At the r2SCAN level, tetragonal Mn₈InGa in I4/mmm shows a maximum local magnetic moment of 3.86 μ_B, a J_s of 0.02 T and a magnitude of the spin polarisation P at the Fermi energy of 11 %.

According to DD-r2SCANH, Tm3ScS6 in Ia-3 (remark: 4f levels left out) has an E_g^dir − E_g (DD-r2SCANH) of 0.00 eV.

At the r2SCAN+rVV10 level, triclinic CrHfO₅ in P-1 shows a calculated electronic band gap of 2.58 eV.

At the r2SCAN level, a (11-20)-oriented rhombohedral CaPd₆TiSe₂S₆ surface in R-3 shows a specific surface energy of 0.57 J m⁻².

According to r2SCAN+rVV10, monoclinic titanium tetrafluoride (TiF₄) in P2₁/c has a formation enthalpy of -3.65 eV per atom. As measured, TiF4 (amorphous) has a formation enthalpy of -1649 kJ/mol.

At the r2SCAN+rVV10 level, Sc2SbNSe3 in P-3m1 shows a calculated electronic band gap of 0.85 eV.

At the r2SCAN level, monoclinic Be₂AlGe₂N₅ in P2₁ shows a formation enthalpy of -0.87 eV per atom.

According to r2SCAN, CsLiMgH4 in P63 has a net spin moment of 0.00 Bohr magnetons per atom.